optB88-vdW//rev-vdW-DF2 run on an adlayer of atomic Si on Cu(111), 0.9 nm² cell finished: ΔE_f per adsorbate at 1.1 nm^-2 vs. SiH4(g) and H2(g), mean = 0.42 eV, ΔE_f per adsorbate at 13.3 nm^-2 vs. SiH4(g) and H2(g), mean = -0.24 eV, ΔE_f per adsorbate at 14.4 nm^-2 vs. SiH4(g) and H2(g), mean = -0.23 eV
optB88-vdW//rev-vdW-DF2 run on CHC-covered Si-terminated NiSi2(111), A = 1.15 nm² (remark: not checked against measurements; the surface itself rearranges) finished: ΔE_f per adsorbate at 6.1 nm^-2 vs. CH4(g) and H2(g), mean = 3.41 eV, ΔE_f per adsorbate at 7.8 nm^-2 vs. CH4(g) and H2(g), mean = 3.49 eV, ΔE_f per adsorbate at 8.7 nm^-2 vs. CH4(g) and H2(g), mean = 3.56 eV, ΔE_f per adsorbate at 13.0 nm^-2 vs. CH4(g) and H2(g), mean = 3.79 eV
RPBE//rev-vdW-DF2 run on (CH3)3CN on W(110), A = 1.78 nm² (remark: not checked against measurements; the surface itself rearranges; a forced packing, past saturation) finished: mean formation energy per adsorbate at 4.5 per nm², referenced to CH4(g), NH3(g) and H2(g) = 4.07 eV, mean formation energy per adsorbate at 5.1 per nm², referenced to CH4(g), NH3(g) and H2(g) = 4.75 eV
RPBE//rev-vdW-DF2 run on cyclopentadienyl on NiAl(110) with mixed Al–Ni termination, A = 0.94 nm² (remark: not checked against measurements; a forced packing, past saturation) finished: ΔE_f per adsorbate at 6.4 nm^-2 vs. CH4(g) and H2(g), mean = 8.88 eV